Compound  Symmetry  System  Theory  Result
Ti3B2C2  R-3m  -  GGA-PBEsol  resistivity at 300 K of a square wire 8 nm wide 40.2 μΩ cm
KYO2  R-3m  -  HSE  calculated band gap 5.62 eV
Rh3Lu  Pm-3m, no. 221  wavelength: 633, thickness: 10  PBEsol, for the best-conducting or the mean polarisation  energy of the lowest plasmon for the best-conducting or the mean polarisation 3.05 eV
CsBr3 (cesium tribromide)  R-3m, no. 166  -  r²SCAN  volume 38.2 Å³ per atom